Computed values

HSE run on monoclinic HfO2 in P21/c, N on O's site next to Si on Hf's site, in its lowest form at each charge (remark: the supercell may bias an open shell's anisotropy; not checked against measurements) finished: formation energy relative to the unstrained crystal at +1.5% hydrostatic volume strain, charge +2, Fermi energy at the valence band edge = -76 meV, ΔE_form (-2% biaxial strain, (001) plane, q = +2, EF at VBM) = -262 meV, ΔEf (q = +2, EF = E_VBM) at -1% strain under uniaxial stress along [100] = -68 meV
r2SCAN+rVV10//rev-vdW-DF2 run on solid Ta(C5H10N)5 (C5H10N has SMILES C1CC[N-]CC1), molecular crystal, space group P21/c, Z = 4 in the primitive cell (remark: the same calculation in rev-vdW-DF2 missed its lab check on differences between like compounds) finished: static energy of sublimation ΔE_sub, phonons and molecular vibrations excluded = 155.0 kJ mol⁻¹, sublimation enthalpy at 298 K, estimated as the static lattice energy magnitude minus 2RT = 150.1 kJ mol⁻¹
rev-vdW-DF2 run on CH2CO adsorbed on Cu(111) finished: zero-point energy change on adsorption (ΔZPE) = 0.04 eV, net adsorbate charge (Bader partitioning of the electron density) = 0.09 e, ΔΦ upon adsorption (1 adsorbate per 0.9 nm²) = -0.72 eV, top harmonic vibrational frequency of the adsorbed species = 3083 1/cm
HSE06 ΔSCF on r2SCAN geometries run on InGaZnO4 quenched into the amorphous state at 3 K ps⁻¹, nearest metal to an H on metal at an O vacancy holding two H (charge 0) (remark: not checked against measurements; a learned potential made the glass) finished: mean shift in Zn 2p core-electron binding energy (ΔCEBE) across 4 sites where the atom is zinc, measured from that element's average in the defect-free film = 0.06 eV, minimum Zn 2p core-level binding-energy shift over 4 Zn sites (relative to the Zn mean in the defect-free film) = -0.15 eV, Zn 2p chemical shift with respect to the average Zn 2p binding energy in the defect-free film, highest of 4 sites where that atom is zinc = 0.18 eV, Zn 2p binding energy shift scatter (1σ, 4 sites where the selected atom is Zn) = 0.15 eV
PBEsol on rescaled r2SCAN geometries run on NiAl in Pm-3m, suspended (100)-oriented film, 0.72 nm in thickness,, 5 atomic layers, Al-terminated on both sides, ordered Cl adlayer of 6.1 atoms/nm² on the top surface (remark: not checked against measurements) finished: [E(slab + n Cl) − E(slab) − (n/2) E(Cl2)]/n without ZPE = -2.68 eV
r²SCAN run on β-Si3N4, C–P defect pair (C_{Si}–P_{Si}), lowest-energy structure taken separately for each charge (remark: not checked against measurements) finished: relaxation volume of the defect with charge +1, electron chemical potential at the VBM = -7.8 Å³, ΔV_rel (q = +1, EF = EC) = -5.5 Å³, formation energy shift per percent of tensile biaxial (001) strain, q = +1, at EF = EV = 38 meV/%, lowest slope of formation energy vs. tensile strain among defect orientations, uniaxial stress along [100], charge +1, Fermi level at the valence band maximum = -63 meV/%, max. dE_f/dε over orientations (uniaxial stress ∥ [100], tensile ε > 0, q = +1, EF = E_VBM) = 110 meV/%
CCSD(T)//ωB97X-D3(BJ) run on gas-phase ion-pair formation e⁻ + Y(vinyl)Cl2 → Y(vinyl)Cl⁺ + Cl⁻ + e⁻ (remark: not checked against measurements) finished: thermodynamic threshold (T = 0 K) = 7.85 eV
ωB97M-V//ωB97X-D3(BJ) run on gaseous IrOF4, name: tetrafluorooxoiridium finished: Ir(5d) character of the attached electron's orbital at the anion's equilibrium geometry = 65 %, F(2p) character of the attached electron's orbital at the anion's equilibrium geometry = 34 %, rms radius of the anion orbital holding the extra electron after geometry relaxation = 1.4 Å